Simulation summary

We ran GGA-PBE on La2AlFeO6 [P4/mmm, No. 123] and found that its density of states N(E) averaged over approximately EF ± 0.2 eV is 0.277 states/eV per atom, its spin polarization near the Fermi level is -56.96 % and its max. atomic spin moment ms is 2.112 μ_B.
We ran r²SCAN+D3(BJ) on Sb2Te3 [R-3m] (+2% biaxial strain in the (0001) plane) and found that its strain energy per atom is 5.827 meV/atom and its avg. in-plane stress (+ = tension) is 1.410 GPa.
We ran r²SCAN+rVV10 on TaMo3S5Se3 [P3m1, No. 156] (+1% biaxial strain parallel to (0001)) and found that its calculated energy band gap is 0.0 eV.
We ran PET-OMat-S (machine-learned potential) on MnNi4Co5 [P3m1, No. 156] (uniaxial [1-100] strain of +1.5%) and found that its atomic volume is 11 Å3/atom.